Simulation summary

DFT-LDA run on FeNiP [P-62m], [11-20]–[0001] shear strain: +3.6% finished: DOS within ~0.2 eV of EF = 0.719 states/eV per atom, spin polarization P close to the Fermi level = -66.22 %, largest atomic spin magnetic moment = 1.296 Bohr magnetons
r2SCAN+SOC run on ScPt6Zn [P4/mmm] finished: DOS within ~0.2 eV of EF = 0.716 states/eV per atom
r2SCAN meta-GGA run on MoGe [P213] finished: DOS within ~0.2 eV of EF = 0.693 states/eV per atom
DFT-LDA run on LaYPt2 [Amm2], ε_biax = +1.6% in the (001) plane finished: DOS within ~0.2 eV of EF = 0.634 states/eV per atom, average vF = 4.961 10⁵ m/s, energy difference ΔE with respect to the unstrained lattice = 4.756 meV per atom, mean in-plane stress (negative in compression) = 2.205 GPa
DFT (PBEsol) run on Ba2NaIn [Fm-3m] finished: DOS within ~0.2 eV of EF = 1.008 states/eV per atom, average vF = 2.721 10⁵ m/s
DFT (PBEsol) run on FeCo3 [R-3m] finished: DOS within ~0.2 eV of EF = 1.122 states/eV per atom, average vF = 2.914 10⁵ m/s, spin polarization P close to the Fermi level = -47.03 %, largest atomic spin magnetic moment = 2.211 Bohr magnetons
DFT (PBEsol) run on BaMg4Pb2Si [P4/mmm] finished: DOS within ~0.2 eV of EF = 0.354 states/eV per atom, G_VRH = 22.88 GPa, aggregate Young's modulus Y (VRH) = 58.01 GPa, stiffness matrix element C11 = 71.36 GPa, stiffness matrix element C12 = 24.55 GPa, stiffness matrix element C13 = 31.42 GPa
BEEF-vdW run on ZnPbAsSb [Cc], with the lattice vectors of ZnSnAsSb finished: DOS within ~0.2 eV of EF = 0.078 states/eV per atom
r2SCAN meta-GGA run on MgSn8 [I4/mmm] finished: DOS within ~0.2 eV of EF = 0.480 states/eV per atom
DFT (PBEsol) run on Nb2MoRu4Ir [P4/mmm] finished: DOS within ~0.2 eV of EF = 1.057 states/eV per atom, G_VRH = 127.3 GPa, aggregate Young's modulus Y (VRH) = 333.6 GPa, stiffness matrix element C11 = 403.4 GPa, stiffness matrix element C12 = 241.9 GPa, stiffness matrix element C13 = 230.0 GPa
DFT-LDA run on SnAgGe [F-43m] finished: DOS within ~0.2 eV of EF = 0.547 states/eV per atom
r2SCAN+rVV10 run on MgRh2B2 [I4/mmm] finished: DOS within ~0.2 eV of EF = 0.130 states/eV per atom
BEEF-vdW run on P2O2Se [I4/mmm] finished: DOS within ~0.2 eV of EF = 0.112 states/eV per atom
r2SCAN meta-GGA run on Ti2PdB2 [Cmmm] finished: DOS within ~0.2 eV of EF = 0.522 states/eV per atom
DFT-LDA run on Hf3MoC4 [Pmmm] finished: DOS within ~0.2 eV of EF = 0.379 states/eV per atom
DFT-LDA run on LaScPt2Ge2 [P-3m1] finished: DOS within ~0.2 eV of EF = 0.384 states/eV per atom
r2SCAN meta-GGA run on Mg3ZrIr4 [P4/mmm], on the lattice of Mg3TaIr4 finished: DOS within ~0.2 eV of EF = 0.318 states/eV per atom
HSE06 hybrid DFT run on Ag2NiAl3 [P4/mmm] finished: DOS within ~0.2 eV of EF = 0.203 states/eV per atom
LAK run on Ti3Mo2 [R-3m] finished: DOS within ~0.2 eV of EF = 1.103 states/eV per atom
DFT (PBEsol) run on alpha-bismuth, ε_biax = +0.8% in the (11-20) plane finished: DOS within ~0.2 eV of EF = 0.106 states/eV per atom, energy difference ΔE with respect to the unstrained lattice = 0.877 meV per atom, mean in-plane stress (negative in compression) = 0.509 GPa
r2SCAN meta-GGA run on ordered TiS1.5Te0.5 [P3m1] finished: DOS within ~0.2 eV of EF = 0.324 states/eV per atom
MVS run on Nb2MoIr [Fm-3m] finished: DOS within ~0.2 eV of EF = 0.763 states/eV per atom, average vF = 3.973 10⁵ m/s
LDA (VWN) run on FeAgNi [I4mm], with the lattice vectors of FeRhNi finished: DOS within ~0.2 eV of EF = 0.905 states/eV per atom, average vF = 3.125 10⁵ m/s, spin polarization P close to the Fermi level = -61.81 %, largest atomic spin magnetic moment = 2.446 Bohr magnetons
r2SCAN meta-GGA run on Ir3Li [P4/mmm], with the lattice vectors of Ir3Zn (remark: doubtful) finished: DOS within ~0.2 eV of EF = 0.673 states/eV per atom